a-InGaZnO4 obtained at a quenching rate of 3 K ps⁻¹, Ga atom (neighbours O at 1.88, 1.91, 2.06 and 2.08 Å; H at 1.60 Å; nearest metal Ga at 3.05 Å; 1.58 Å from the defect) at an O vacancy holding two H (charge 0; as two H on metals; the missing O was bonded to 3 Ga; nearest metals Ga at 1.6 Å, Ga at 2.1 Å, Ga at 2.8 Å, Ga at 2.9 Å and Zn at 3.3 Å) | HSE06 ΔSCF on r2SCAN geometries (remark: not checked against measurements; a learned potential made the glass; includes a lasting rearrangement of the glass) | core-level Ga 2p binding-energy shift (relative to its element's mean in the defect-free film) -0.02 eV
monoclinic gallium sesquioxide, nitrogen on the oxygen site neighboring interstitial hydrogen, charge 0, on the O site with 3 Ga at 1.84 to 1.94 Å, atom: Ga with 3 O at 1.83 to 1.89 Å and 1 N at 1.88 Å, 1.9 Å from the defect | r2SCAN ΔSCF (remark: such values missed their lab check, which had only other elements) | core-level Ga 2p binding-energy shift (relative to the same site in the perfect crystal) -0.20 eV | core-level Ga 2p binding-energy shift (relative to the mean over Ga's sites in the perfect crystal) -0.15 eV | initial-state part of the Ga 2p shift (relative to the same site in the perfect crystal) -0.09 eV | final-state (screening) part of the Ga 2p shift (relative to the same site in the perfect crystal) -0.11 eV